Calculations on a (010) film of HfO2 (about 8 Å thick, with Zr for the outermost Hf) with DFT (PBEsol) yield an electron affinity (EA) of 1.5 eV.